Simulation summary

We ran GGA-PBEsol on monoclinic C5Ca4FeNi2 (C2/m, no. 12) (under biaxial strain of +3% in the (001) plane) (remark: not the ground state) and found that its density of electronic states g(E) within roughly 0.4 eV on either side of the Fermi level is 0.416 states/eV per atom, its spin polarization near E_F is -50.59 %, its largest on-site spin moment is 1.874 μB and its average in-plane stress (tensile positive) is 2.840 GPa. We ran SevenNet-l3i5 (machine-learned potential) on triclinic CaO4Zn3 (P1, no. 1) (P1 chemical order, 42% hetero-pairs) (remark: doubtful: a label or description may not fit the structure that was computed) and found that its ΔE relative to the Cm configuration is 0.001 meV atom⁻¹. When orthorhombic BeSiN2 (Pna21) (-1.6% uniaxial strain along [010]) is calculated with PET-OMAD-S (machine-learned potential), the E_strained − E_unstrained is 2.800 meV atom⁻¹ and the stress along the uniaxial loading direction (positive for tension) is -6.817 GPa. When Hf2NbFe4Ge4 (Immm) (spins ferromagnetic) is calculated with r²SCAN, the density of electronic states g(E) within roughly 0.4 eV on either side of the Fermi level is 0.554 states/eV per atom, the spin polarization near E_F is -34.48 % and the largest on-site spin moment is 2.232 μB. When YScO3 (Pnma) (+1.5% uniaxial strain along [100], other dimensions held) is calculated with r²SCAN, the average distance from each atom to its closest neighbor is 2.129 Å, the distance from scandium to the closest atom in its first coordination shell is 2.095 Å and the longest Sc–neighbour distance in the first coordination sphere is 2.132 Å. When tetragonal Co3Cr2 (I4/mmm, no. 139) is calculated with SevenNet-l3i5 (machine-learned potential), the heat of formation is -0.03 eV per atom. We ran r²SCAN on orthorhombic AlFe3Ga2Gd3 (Amm2, no. 38) and found that its theoretical energy gap is 0.00 eV. We ran GGA-PBEsol on rhombohedral N5SiZr4 (R-3m, no. 166) (at p = 4 GPa) and found that its average volume per atom is 10.9 Å^3/atom. When monoclinic C4H10N2S4 (P2_1/c, no. 14) (+4.5% [010]/[001] shear strain) is calculated with HSE06+D3(BJ), the theoretical direct band gap is 1.567 eV and the orientationally averaged effective hole mass (harmonic average) is 1.323 m_0. When monoclinic N5Ti4 (C2/m, no. 12) is calculated with r²SCAN, the ρ_calc is 4.670 g/cc, the average distance from each atom to its closest neighbor is 1.989 Å, the a-axis length is 9.908 Å, the b is 2.962 Å, the lattice parameter c is 7.426 Å and the β angle of the conventional unit cell is 121.4 °. When cubic BeTe (beryllium telluride) (F-43m, no. 216) (under biaxial strain of +0.8% in the (111) plane) is calculated with mBJ, the conduction-band effective mass is 0.41 m_0. We ran r²SCAN on rhombohedral Ni2PdSi4 (R-3m, no. 166) and found that its heat of formation is -0.42 eV per atom.